DFT results

Ru(EtCp)2 adsorbed on bare amorphous InGaZnO4, intact molecule, surface coverage 0.86 nm^-2 by r2SCAN+rVV10 (remark: one small patch, and a learned potential made the glass; a bond of the surface opens) -> shortest Ru_ads–Zn_surf bond distance 2.52 Å, largest change in Ru–C bond distance upon adsorption 0.055 Å, largest-magnitude change in C-C bond length on adsorption (signed) 0.014 Å, largest change in C–H bond distance upon adsorption 0.013 Å